[r2SCAN+rVV10] CsDyS₂ (space group P6₃/mmc), (0001) surface (remark: 4f levels left out): electron affinity χ from a semilocal functional = -0.45 eV, VBM depth below vacuum (semi-local functional) = 2.03 eV
[r2SCAN+U+rVV10] La₂NiTiO₆ (space group P2₁/c), (010) surface: electron affinity χ from a semilocal functional = 2.68 eV, VBM depth below vacuum (semi-local functional) = 6.17 eV
[r2SCAN+rVV10] BiSbTe₂S (space group R3m), (0001) surface (remark: from the mean of two unlike faces): electron affinity χ from a semilocal functional = 4.30 eV, VBM depth below vacuum (semi-local functional) = 4.55 eV
[r2SCAN+rVV10] α-Na₂CO₃, (101̄1) surface (remark: about 1.2 eV less on a face of like energy; the crystal distorts in a learned potential): electron affinity χ from a semilocal functional = 0.63 eV, VBM depth below vacuum (semi-local functional) = 4.59 eV